DFT results

We ran r2SCAN meta-GGA on GaRhO3 (space group R3c) (temperature: 300) and found that its lattice thermal conductivity along the most conductive direction at 300 K (BTE, r2SCAN) is 25.12 W/m·K, its average lattice thermal conductivity κ$_{L}$ at 300 K without isotope scattering (Boltzmann transport equation, r2SCAN) is 24.05 W/m·K, its four-phonon contribution to the total scattering rate of heat-carrying phonons at 300 K (BTE, r2SCAN) is 4 % and its phonon mean free path at which the normalized cumulative κ$_{L}$ reaches 0.5 (BTE with r2SCAN, T = 300 K) is 106.3 nm.
We ran r2SCAN meta-GGA on RbAuH$_{2}$ (space group I4/mcm, No. 140) and found that its frequency of the most intense Raman mode in the 1500–3000 cm⁻¹ range is 1990 1/cm, its Raman scattering efficiency of the strongest peak in the 1500–3000 cm⁻¹ range is 2516.0 10⁻⁹ per cm and steradian, its total Raman scattering efficiency in the 1500–3000 cm⁻¹ range (excluding LO modes) is 4312.6 10⁻⁹ per cm and steradian and its Raman area ratio A$_{peak}$/A$_{total}$ (strongest peak within 1500–3000 cm⁻¹ over full spectrum) is 58 %.
We ran HSE06 hybrid DFT on Cs$_{2}$AgSbI$_{6}$ (space group I4/m, No. 87) and found that its calculated E$_{g}$^dir is 2.15 eV.
We ran HSE06 hybrid DFT on YCu$_{2}$ScTe$_{4}$ (space group P2/m, No. 10) and found that its calculated bandgap is 0.59 eV.